[r2SCAN + spin-orbit coupling] CoNi₂Zn₄ [No. 139]: magnetocrystalline anisotropy coefficient = 0.045 MJ/m³, magnetocrystalline energy = 0.025 meV per magnetic atom
[r2SCAN + spin-orbit coupling] Fe₆Ni₅Zn [No. 65]: magnetocrystalline anisotropy coefficient = 0.39 MJ/m³, magnetocrystalline energy = 0.030 meV per magnetic atom, μ₀H_a = 0.56 T, κ (magnetic hardness) = 0.40, theoretical maximum energy product = 524 kJ/m³
[r2SCAN + spin-orbit coupling] FeMgPt₆ [No. 123]: magnetocrystalline anisotropy coefficient = 0.89 MJ/m³, magnetocrystalline energy = 0.66 meV per magnetic atom, μ₀H_a = 4.8 T, κ (magnetic hardness) = 2.26, theoretical maximum energy product = 43 kJ/m³
[r2SCAN + spin-orbit coupling] CrTaO₄ (chromium tantalate) [No. 12]: magnetocrystalline anisotropy coefficient = 0.18 MJ/m³, magnetocrystalline energy = 0.084 meV per magnetic atom
[r2SCAN + spin-orbit coupling] FePt (iron platinum) [No. 51]: magnetocrystalline anisotropy coefficient = 3.95 MJ/m³, magnetocrystalline energy = 0.69 meV per magnetic atom, μ₀H_a = 6.6 T, κ (magnetic hardness) = 1.48, theoretical maximum energy product = 454 kJ/m³; vs experimental value: FePt (L1_0, P4/mmm): magnetic anisotropy constant = 6.6 MJ/m³ (uniaxial Ku)
[r2SCAN + spin-orbit coupling] Co₈Mg₃Y [No. 160]: magnetocrystalline anisotropy coefficient = 0.28 MJ/m³, magnetocrystalline energy = 0.037 meV per magnetic atom, μ₀H_a = 0.83 T
[r2SCAN + spin-orbit coupling] Co2Al [Cmmm]: magnetocrystalline anisotropy coefficient = 0.17 MJ/m³, magnetocrystalline energy = 0.018 meV per magnetic atom, μ₀H_a = 0.44 T, κ (magnetic hardness) = 0.48, theoretical maximum energy product = 178 kJ/m³
[r2SCAN + spin-orbit coupling] MnRu₄V₃ [No. 166]: magnetocrystalline anisotropy coefficient = -0.17 MJ/m³, magnetocrystalline energy = -0.11 meV per magnetic atom
[r2SCAN + spin-orbit coupling] Fe2Pd5Cu [I4/mmm]: magnetocrystalline anisotropy coefficient = -0.55 MJ/m³, magnetocrystalline energy = -0.19 meV per magnetic atom
[r2SCAN + spin-orbit coupling] ordered Na₀.₅Li₀.₅CrSe₂ [No. 74]: magnetocrystalline anisotropy coefficient = 0.0034 MJ/m³, magnetocrystalline energy = 0.0016 meV per magnetic atom
[r2SCAN + spin-orbit coupling] VWAs4 [Cm]: magnetocrystalline anisotropy coefficient = 0.13 MJ/m³, magnetocrystalline energy = 0.082 meV per magnetic atom
[r2SCAN + spin-orbit coupling] Fe₄GaIr₂Si [No. 115]: magnetocrystalline anisotropy coefficient = 1.65 MJ/m³, magnetocrystalline energy = 0.26 meV per magnetic atom, μ₀H_a = 3.3 T, κ (magnetic hardness) = 1.13, theoretical maximum energy product = 321 kJ/m³
[r2SCAN + spin-orbit coupling] Bi₂CrPd₉ [No. 123]: magnetocrystalline anisotropy coefficient = -1.21 MJ/m³, magnetocrystalline energy = -1.5 meV per magnetic atom
[r2SCAN + spin-orbit coupling] Se₂Te₂Ti₃ [No. 12]: magnetocrystalline anisotropy coefficient = 0.29 MJ/m³, magnetocrystalline energy = 0.093 meV per magnetic atom
[r2SCAN + spin-orbit coupling] CoGa₅Sc₆ [No. 65]: magnetocrystalline anisotropy coefficient = 0.0016 MJ/m³, magnetocrystalline energy = 0.0022 meV per magnetic atom
[r2SCAN + spin-orbit coupling] Mg2FeCo3 [R-3m]: magnetocrystalline anisotropy coefficient = 0.081 MJ/m³, magnetocrystalline energy = 0.010 meV per magnetic atom, μ₀H_a = 0.19 T, κ (magnetic hardness) = 0.31, theoretical maximum energy product = 132 kJ/m³
[r2SCAN + spin-orbit coupling] Au₆CrZn [No. 123]: magnetocrystalline anisotropy coefficient = 0.51 MJ/m³, magnetocrystalline energy = 0.43 meV per magnetic atom
[r2SCAN + spin-orbit coupling] CrMg₂Pd₉ [No. 123]: magnetocrystalline anisotropy coefficient = -0.13 MJ/m³, magnetocrystalline energy = -0.15 meV per magnetic atom
[r2SCAN + spin-orbit coupling] Ta2Co2Zn [P4/mbm]: magnetocrystalline anisotropy coefficient = 0.016 MJ/m³, magnetocrystalline energy = 0.0035 meV per magnetic atom
[r2SCAN + spin-orbit coupling] Cr₂Fe₁₀Y [No. 71]: magnetocrystalline anisotropy coefficient = 0.32 MJ/m³, magnetocrystalline energy = 0.029 meV per magnetic atom, μ₀H_a = 0.51 T, κ (magnetic hardness) = 0.40, theoretical maximum energy product = 439 kJ/m³
[r2SCAN + spin-orbit coupling] Ti3Mn3Ge2Si [P-62m]: magnetocrystalline anisotropy coefficient = -0.0059 MJ/m³, magnetocrystalline energy = -0.0016 meV per magnetic atom
[r2SCAN + spin-orbit coupling] Cr5B2P [I4/mcm]: magnetocrystalline anisotropy coefficient = -0.10 MJ/m³, magnetocrystalline energy = -0.010 meV per magnetic atom
[r2SCAN + spin-orbit coupling] Al₃CrV₁₂ [No. 47]: magnetocrystalline anisotropy coefficient = 0.011 MJ/m³, magnetocrystalline energy = 0.0050 meV per magnetic atom, μ₀H_a = 0.13 T, κ (magnetic hardness) = 0.53, theoretical maximum energy product = 10 kJ/m³
[r2SCAN + spin-orbit coupling] murchisite (Cr5S6) [P-31c]: magnetocrystalline anisotropy coefficient = -0.26 MJ/m³, magnetocrystalline energy = -0.059 meV per magnetic atom